crystal	system	functional	remark	high-pressure-limit log₁₀(reaction efficiency per collision) at 100 °C	high-pressure-limit log₁₀(reaction efficiency per collision) at 200 °C	high-pressure-limit log₁₀(reaction efficiency per collision) at 300 °C	high-pressure-limit log₁₀(reaction efficiency per collision) at 400 °C
homogeneous gas reaction in which TaH3Br2 and SiH4 swap ligands to yield TaH4Br and SiH3Br	-	transition-state theory with Eckart tunneling on ωB97M-V//ωB97X-D3(BJ)	not checked against measurements	-15.6	-13.2	-11.8	-10.8
gas-phase reaction Pt(CH3)2(cod) + TiCl4 → Pt(CH3)Cl(cod) + Ti(CH3)Cl3	cod: 1,5-cyclooctadiene	transition-state theory with Eckart tunneling on ωB97M-V//ωB97X-D3(BJ)	not checked against measurements	-15.4	-13.6	-12.4	-11.5
protolytic elimination of HF from RuOF4 + HI to form RuOF3I in the gas phase	-	transition-state theory with Eckart tunneling on ωB97M-V//ωB97X-D3(BJ)	this method missed its lab check on rates; part of the path wasn't followed, so the barrier may be higher	-10.7	-9.2	-8.1	-7.4
Al(CH3)2Cl + Si2Cl6 → Al(SiCl3)(CH3)2 + SiCl4 (silylation, gas phase)	-	transition-state theory with Eckart tunneling on ωB97M-V//ωB97X-D3(BJ)	not checked against measurements	-25.8	-21.6	-18.9	-16.9